At the r2SCAN level, a Zn atom occupying a Cu lattice site in Ni3Cu (C2/m, #12) (1 in 9) (remark: doubtful) shows a net magnetic moment of the simulation cell (spin only) of 17.76 μB.
According to PBEsol, Ta2WMoN4 (P2/m, #10) has a mean density of states in a window of roughly ±0.4 eV centred on EF of 0.390 states/eV per atom.
According to HSE06, a neutral Ta-on-Nb antisite in TaNbAs2 (Imm2, #44) (under -2.4% of biaxial strain in the (001) plane ({001} on the underlying tetragonal axes), 36-atom cell, from the pure elements) (remark: doubtful: it includes the strain energy of another functional's geometry) has a formation energy of 0.3 eV.
According to M11-L, a neutral native Zn interstitial in Sc3Co2Zn3 (P-62m, #189) (24-atom cell) has a mean density of states in a window of roughly ±0.4 eV centred on EF of 0.700 states/eV per atom.
According to PBEsol, Cd4S2SeTe (Amm2, #38) has an atomic volume of 28 Å^3/atom.
According to HSE06, the (100) surface of LaRhPdGa2 (P4/nmm) (8.7 Å film) (remark: doubtful: it includes the strain energy of another functional's geometry) has a surface energy of 1.3 J m⁻².
According to HSEsol, an isolated sheet of ZrSnS2Te2 (Pm, #6) (1 layer) (remark: doubtful) has a work function Φ of 5.6 eV.
At the r²SCAN+rVV10 level, the RbAgC2 (110) surface (P4/mmm, #123) (12.6 Å film) shows a calculated band-gap energy of 2.7 eV.
According to r2SCAN, a neutral Ta-on-Fe antisite in Ta5Mo4Fe (P4/mmm, #123) (40-atom cell) has a mean radial displacement of the defect's first coordination shell (positive outward) of 0.052 Å and a maximum atomic displacement in the host lattice of 0.052 Å.
At the PBEsol level, In2Ga2Al3N7 (R3m, #160) shows a polycrystalline shear modulus in the Voigt-Reuss-Hill approximation of 86.18 GPa, a Hill-averaged Young's modulus of 221.7 GPa, an elastic constant C11 of 308.3 GPa and an elastic constant C12 of 107.1 GPa.
According to HSE06, Ni3Fe (P4/nmm) has a calculated band-gap energy of 0.0 eV.
At the HSE06 level, the TiW2NbO8 (010) surface (Cmm2, #35) (6.9 Å film) shows a mean density of states in a window of roughly ±0.2 eV centred on EF of 0.262 states/eV per atom.